## SrHOCl [P6₃mc, no. 186], Br_Cl, on 1 of 8 sublattice sites
SevenNet-0+D3(BJ) (machine-learned potential) results
energy of substitution: 0.38 eV